According to r2SCAN+rVV10, a wurtzite AlN (0001) slab model (space group P63mc, 5 cation layers, no substrate) (bare, faces named by its polarization as cut) (remark: not checked against measurements; the film left that phase as it relaxed, and what it became depends on the search) has a mean cation–N bond length for 3-coordinate N on the positively polarized surface of 1.79 Å and an average q_Bader of N bound to 3 cations (P+ face) of -2.40 e.

According to r2SCAN+rVV10, brookite TiO₂(100) (Pbca, free-standing slab, 6 cation layers) (indexed on a 9.2 × 5.4 × 5.1 Å cell, with 1 × (3 O replaced by 2 N) on each face per 28 Å² cell) (remark: not checked against measurements) has an average surface M–N_3c bond length of 1.92 Å, a mean QTAIM charge of surface N with 3 nearest-neighbour cations of -1.27 e, an average surface M–N_4c bond length of 2.06 Å, a mean QTAIM charge of surface N with 4 nearest-neighbour cations of -1.54 e, an average surface M–O_2c bond length of 1.86 Å and a mean QTAIM charge of surface O with 2 nearest-neighbour cations of -1.09 e.